amorphous Si3N4 surface with 4.3 NH2 nm⁻² and 4.3 NH nm⁻², reaction NH2* + aniline → NHPh* + NH3, 1.16 nm² cell, gas at 10 Pa by transition-state theory on optB88-vdW//r2SCAN+rVV10 (remark: r2SCAN+rVV10 missed its lab check on sticking probabilities; its edge-sharing tetrahedra may be unusually reactive; one patch of a glass that a learned potential made; the adsorbed and transition states count from slightly different forms of the surface; the slab has a lower form; with estimated vibrations) → log10 of the net rate per site in s⁻¹, ignoring competing reactions (150 °C) -11.3, log10 of the net rate per site in s⁻¹, ignoring competing reactions (250 °C) -9.4, log10 of the net rate per site in s⁻¹, ignoring competing reactions (350 °C) -8.1, log10 of the net rate per site in s⁻¹, ignoring competing reactions (450 °C) -7.2
clean W(110), reaction Mo(CO)6 → Mo(CO)5* + CO* at a full inhibitor layer of 3-hexyne (bound by hexyne → C6H9* + ½ H2; 3.4 per nm²), 1.48 nm² cell, gas at 10 Pa by transition-state theory on rev-vdW-DF2//r2SCAN+rVV10 (remark: not checked against measurements; a structure isn't fully relaxed; from a constrained structure, not a true saddle; other bonds change too; the product can fall back, so it assumes a further step that takes 1 s; with estimated vibrations) → log10 of the net rate per site in s⁻¹, ignoring competing reactions (150 °C) -27.1, log10 of the net rate per site in s⁻¹, ignoring competing reactions (250 °C) -22.8, log10 of the net rate per site in s⁻¹, ignoring competing reactions (350 °C) -21.5
OH-terminated amorphous Al2O3 (7.2 OH nm⁻²), reaction C5HF6O2* + H2 → Hhfac + H* at a full inhibitor layer of hexafluoroacetylacetone (enol) (bound by Hhfac + OH* → C5HO2F6* + H2O; 2.7 per nm²), 1.11 nm² cell, gas at 10 Pa by transition-state theory on rev-vdW-DF2//r2SCAN+rVV10 (remark: r2SCAN+rVV10 missed its lab check on layers' densities and losses; one patch of a glass that a learned potential made; the loss may only thin the layer; the slab has a lower form) → log10 of the net rate per site in s⁻¹, ignoring competing reactions (150 °C) -18.3, log10 of the net rate per site in s⁻¹, ignoring competing reactions (250 °C) -14.3, log10 of the net rate per site in s⁻¹, ignoring competing reactions (350 °C) -11.6, log10 of the net rate per site in s⁻¹, ignoring competing reactions (450 °C) -9.6
bare Ru(0001), reaction RuO4 → RuO3* + O* at a full inhibitor layer of butylamine (bound by BuNH2 → C4H10N* + ½ H2; 2.5 per nm²), 1.57 nm² cell, gas at 10 Pa by transition-state theory on rev-vdW-DF2//r2SCAN+rVV10 (remark: not checked against measurements; from a constrained structure, not a true saddle; its electronic state is in doubt; the product can fall back, so it assumes a further step that takes 1 s; with estimated vibrations) → log10 of the net rate per site in s⁻¹, ignoring competing reactions (150 °C) -2.3, log10 of the net rate per site in s⁻¹, ignoring competing reactions (250 °C) -1.8, log10 of the net rate per site in s⁻¹, ignoring competing reactions (350 °C) -1.4
bare Mo(110), reaction CHO2* → H* + CO2 at a full inhibitor layer of HCOOH (bound by HCOOH → CHO2* + ½ H2; 7.2 per nm²), 1.54 nm² cell by transition-state theory on rev-vdW-DF2//r2SCAN+rVV10 (remark: r2SCAN+rVV10 missed its lab check on layers' densities and losses; a higher saddle may lie on the way) → log10 of the net rate per site in s⁻¹, ignoring competing reactions (150 °C) -2.9, log10 of the net rate per site in s⁻¹, ignoring competing reactions (250 °C) 0.6, log10 of the net rate per site in s⁻¹, ignoring competing reactions (350 °C) 2.8, log10 of the net rate per site in s⁻¹, ignoring competing reactions (450 °C) 4.3
OH-terminated amorphous HfO2 (6.7 OH nm⁻²), reaction O-[C3H9Si]* + MoCl5 → O-MoCl4* + [C3H9Si]Cl at a full inhibitor layer of (dimethylamino)trimethylsilane (bound by SiMe3(NMe2) + H* → SiC3H9* + C2H7N; 2.5 per nm²), 1.19 nm² cell, gas at 10 Pa by transition-state theory on r2SCAN+rVV10 (remark: not checked against measurements; an unconfirmed saddle; one patch of a glass that a learned potential made; other bonds change too; with estimated vibrations) → log10 of the net rate per site in s⁻¹, ignoring competing reactions (250 °C) -9.7, log10 of the net rate per site in s⁻¹, ignoring competing reactions (400 °C) -8.0, log10 of the net rate per site in s⁻¹, ignoring competing reactions (550 °C) -6.9
OH-terminated amorphous SiO2 (4.1 OH nm⁻²), reaction Ru(tmm)(CO)3 → Ru(tmm)(CO)2* + CO (Ru(tmm)(CO)3 = tricarbonyl(trimethylenemethane)ruthenium), 1.45 nm² cell, gas at 10 Pa by transition-state theory on optB88-vdW//r2SCAN+rVV10 (remark: r2SCAN+rVV10 missed its lab check on sticking probabilities; one patch of a glass that a learned potential made; the adsorbed and transition states count from slightly different forms of the surface; the saddle may be that of another motion; the slab has a lower form; with estimated vibrations) → log10 of the net rate per site in s⁻¹, ignoring competing reactions (150 °C) -10.4, log10 of the net rate per site in s⁻¹, ignoring competing reactions (250 °C) -8.8, log10 of the net rate per site in s⁻¹, ignoring competing reactions (350 °C) -7.6, log10 of the net rate per site in s⁻¹, ignoring competing reactions (450 °C) -6.8